DFT results

gas-phase ion-pair formation e⁻ + CoCl2(tmeda) → CoCl2⁻ + tmeda⁺ + e⁻, tmeda: tetramethylethylenediamine
functional: B2GP-PLYP-D3(BJ)//ωB97X-D3(BJ)
remark: not checked against measurements; spin-contaminated
thermochemical threshold at 0 K: 6.67 eV

an SnS-type monolayer of SnTe, at +4% biaxial strain, in a form with no polar shift, on the polar form's lattice
functional: DFT (PBEsol)
remark: not checked against measurements
energy relative to the polar phase: 19.47 meV per 4-atom cell